Simulation summary

hydroxylated α-Al2O3(0001) surface with 15.3 bridging OH groups per nm², band of the C-C stretch of CH bonded to two C and Ru (mixed with the bend of CH bonded to two C and Ru; scissor of CH2 bonded to two C; one mode per cell) at the reacting site after the step Ru(chd)(CO)3 → Ru(chd)(CO)2* + CO (chd = 1,3-cyclohexadiene), cell area 1.4 nm²; r²SCAN+rVV10 (remark: not checked against measurements; the product may have lower forms); IIR per cell (E ⊥ surface) 0.1 km/mol